Calculated properties

Within HSE06 on r²SCAN geometries, a Zn atom (bonded to 5 O; 2.24 Å from the defect) at an O vacancy (charge +2; the missing O was bonded to 2 In and 1 Zn; nearest metals Zn at 2.2 Å, In at 2.3 Å, In at 2.7 Å, Zn at 3.2 Å and In at 3.3 Å) in amorphous oxide with a metal composition of In:Ga:Zn = 5:1:3 (remark: such values missed their lab check; a learned potential made the glass) is found to have a ⁶⁷Zn NQCC (C_Q) of -23.7 MHz. A Zn atom (bonded to 4 O; 3.87 Å from the defect) at an O vacancy holding one H (charge -1; as H on metal; the missing O was bonded to 1 In, 1 Ga and 2 Zn; nearest metals Ga at 1.7 Å, Zn at 2.0 Å, Zn at 2.4 Å, In at 3.1 Å and Ga at 3.2 Å) in non-crystalline InGaZnO4 was studied in LAK on r²SCAN geometries (remark: such values missed their lab check; a learned potential made the glass; it may ionize in a larger cell; metals trap two of the electrons, and in HSE06 such forms are almost never as stable as charge +1), where its ⁶⁷Zn NQCC (C_Q) equals 21.7 MHz. A Zn atom (bonded to 4 O; 3.94 Å from the defect) at an O vacancy holding one H (charge -1; as H on metal; the missing O was bonded to 3 Ga; nearest metals In at 1.6 Å, Zn at 1.7 Å, In at 2.6 Å, Ga at 2.7 Å and Zn at 3.9 Å) in amorphous In-Ga-Zn oxide (In:Ga:Zn = 1:2:1) was studied in HSE06 on r²SCAN geometries (remark: such values missed their lab check; a learned potential made the glass; metals trap two of the electrons, and in HSE06 such forms are almost never as stable as charge +1; the sign means little, as η is near 1), where its ⁶⁷Zn NQCC (C_Q) equals -24.4 MHz. A Zn atom (bonded to 4 O at 1.89 to 2.09 Å) in amorphous oxide with a metal composition of In:Ga:Zn = 1:3:6 (pristine structure from quench run 3) was studied in r²SCAN with semicore states (remark: such values missed their lab check; a learned potential made the glass), where its ⁶⁷Zn NQCC (C_Q) equals 30.8 MHz. A Zn atom (bonded to 4 O; 3.63 Å from the defect) at an O vacancy (charge +2; the missing O was bonded to 2 In and 1 Zn; nearest metals In at 2.3 Å, Zn at 2.3 Å, In at 2.7 Å, Zn at 2.8 Å and Zn at 2.9 Å) in amorphous indium zinc oxide with an atomic In:Zn ratio of 1:3 was studied in DFT-r2SCAN (remark: such values missed their lab check; a learned potential made the glass), where its ⁶⁷Zn NQCC (C_Q) equals -17.7 MHz and its electric field gradient asymmetry parameter equals 0.52. Within LAK on r²SCAN geometries, a Zn atom (neighbours O at 1.91, 1.91 and 2.06 Å; H at 1.64 Å; nearest metal Ga at 3.01 Å; 1.64 Å from the defect) at an O vacancy holding one H (charge -1; as H on metal; the missing O was bonded to 3 In and 1 Zn; nearest metals Ga at 1.7 Å, In at 1.7 Å, In at 2.5 Å, In at 2.9 Å and Zn at 3.2 Å) in amorphous oxide with a metal composition of In:Ga:Zn = 4:1:1 (remark: such values missed their lab check; a learned potential made the glass; metals trap two of the electrons, and in HSE06 such forms are almost never as stable as charge +1; the sign means little, as η is near 1) is found to have a ⁶⁷Zn NQCC (C_Q) of -18.4 MHz and an electric field gradient asymmetry parameter of 0.98. A Zn atom (neighbours O at 1.88, 1.96 and 2.02 Å; H at 1.66 Å; nearest metal Zn at 2.84 Å; 1.66 Å from the defect) at an O vacancy holding one H (charge -1; as H on metal; the missing O was bonded to 1 Ga and 3 Zn; nearest metals Zn at 1.4 Å, Zn at 1.9 Å, Zn at 2.0 Å, Ga at 2.3 Å and Zn at 3.3 Å) in amorphous gallium zinc oxide with an atomic Ga:Zn ratio of 1:5 was studied in LAK on r²SCAN geometries (remark: such values missed their lab check; a learned potential made the glass; it may ionize in a larger cell; metals trap two of the electrons, and in HSE06 such forms are almost never as stable as charge +1), where its ⁶⁷Zn NQCC (C_Q) equals 14.8 MHz and its electric field gradient asymmetry parameter equals 0.63. A Zn atom (bonded to 4 O at 1.93 to 1.95 Å) in amorphous indium zinc oxide with an atomic In:Zn ratio of 1:2 (pristine structure from quench run 1) was studied in HSE06 on r²SCAN geometries (remark: such values missed their lab check; a learned potential made the glass; the sign means little, as η is near 1), where its ⁶⁷Zn NQCC (C_Q) equals 17.9 MHz. A Zn atom (bonded to 4 O; 3.64 Å from the defect) at an O vacancy holding one H (charge +1; as H on metal; the missing O was bonded to 1 In, 1 Ga and 1 Zn; nearest metals Ga at 1.8 Å, Zn at 2.0 Å, In at 2.5 Å, Zn at 3.3 Å and In at 3.8 Å) in amorphous oxide with a metal composition of In:Ga:Zn = 5:1:6 was studied in HSE06 on r²SCAN geometries (remark: such values missed their lab check; a learned potential made the glass; the sign means little, as η is near 1), where its ⁶⁷Zn NQCC (C_Q) equals 21.7 MHz. A Zn atom (bonded to 5 O at 1.95 to 2.38 Å) in amorphous In-Zn oxide (In:Zn = 1:5) (defect-free, quenched sample 1) was studied in r²SCAN with semicore states (remark: such values missed their lab check; a learned potential made the glass), where its ⁶⁷Zn NQCC (C_Q) equals 23.5 MHz. Within LAK on r²SCAN geometries, a Zn atom (bonded to 3 O; to 4 O without the defect; 2.35 Å from the defect) at an O vacancy holding one H (charge -1; as H on metal; the missing O was bonded to 2 In and 2 Zn; nearest metals Zn at 1.5 Å, In at 2.1 Å, In at 2.2 Å, Zn at 2.4 Å and In at 3.4 Å) in amorphous oxide with a metal composition of In:Ga:Zn = 2:1:1 (remark: such values missed their lab check; a learned potential made the glass; it may ionize in a larger cell; metals trap two of the electrons, and in HSE06 such forms are almost never as stable as charge +1) is found to have a ⁶⁷Zn NQCC (C_Q) of 55.3 MHz. A Zn atom (bonded to 4 O; 3.67 Å from the defect) at interstitial H (charge +1; as a hydroxyl; nearest metals Zn at 2.2 Å, Ga at 2.5 Å, Ga at 2.8 Å, Zn at 2.8 Å and In at 3.0 Å) in amorphous oxide with a metal composition of In:Ga:Zn = 3:1:2 was studied in LAK on r²SCAN geometries (remark: such values missed their lab check; a learned potential made the glass; the sign means little, as η is near 1), where its ⁶⁷Zn NQCC (C_Q) equals 21.4 MHz.